Simulation summary

surface reaction RhH(CO)4_ads → Rh(CO)4_ads + H_ads on single-crystal Rh(111) by harmonic transition-state theory on RPBE//rev-vdW-DF2 (remark: a bond is so stretched that an adsorbate may be little more than its pieces; it probably has a faster way to split) → log10 of the forward rate constant in s⁻¹ (200 °C) 12.7, log10 of the forward rate constant in s⁻¹ (300 °C) 12.8, log10 of the forward rate constant in s⁻¹ (400 °C) 12.8